r²SCAN run on Cr3Rh5 [Cmmm] finished: elastic tensor component C44 = 167 GPa, elastic tensor component C55 = 165 GPa, elastic tensor component C66 = 170 GPa
r²SCAN run on Mg4PdCu2 [R-3m] finished: R(450 nm) = 65 %, R(550 nm) = 72 %, R(633 nm) = 78 %, R(650 nm) = 79 %
r²SCAN run on Ca2ScRh7As3 [I-4m2] finished: partial DOS of Ca 3d states at EF per eV and Ca atom = 0.24, partial DOS of Sc 3d states at EF per eV and Sc atom = 0.70, partial DOS of Rh 4d states at EF per eV and Rh atom = 0.77, partial DOS of As 4s states at EF per eV and As atom = 0.047, partial DOS of As 4p states at EF per eV and As atom = 0.46
r²SCAN run on Ti2AuAl2 [P4/mbm] finished: avg. Bader vol. (Ti) = 12.4 Å3, avg. Bader vol. (Au) = 31.5 Å3, avg. Bader vol. (Al) = 12.4 Å3